Calculated properties

Compound & System & Method & Remark & Result \\
\hline
Si(100)-(2×1):F with one F per dimer atom & etch step F2(g) → F (on a further Si and a further Si) + F (on the site's neighbour Si), with the surface's Si-Si parted (the first reaction of F2 near the Si-Si dimer bond of (*Si)2(*SiF)SiF; biaxially strained by -2%), 1.14 nm² cell & r2SCAN+rVV10 & its k-points omit Γ, so the gap may be too wide & energy of the highest occupied state of the initial slab, referenced to vacuum -6.60 eV; E_LUMO (slab, before reaction, vs. vacuum) -5.20 eV \\
amorphous SiO2 with 4.1 OH per nm² & etch step (*O)SiF3 + CF4(g) → *OCF3 + SiF4(g) (CF4 breaking the last Si-O back bond; once the site has reacted with 2 HF), at the Si that starts bonded to F at 1.56, F at 1.57, F at 1.57 and O at 1.60 Å, whose 1.60 Å bond breaks, 1.45 nm² cell & r2SCAN+rVV10 & one patch of a glass that a learned potential made; one site of one small amorphous model; the surface is metastable, as it has a lower form & vacuum-aligned highest occupied level of the product slab, free of gaseous products -8.34 eV; position of the slab's lowest empty electronic level after the step and loss of any gaseous product (vacuum level set to zero) -1.89 eV; outward dipole difference per cell, μ_final − μ_initial, between the surfaces after and before the step, with any gaseous product desorbed -0.12 e Å \\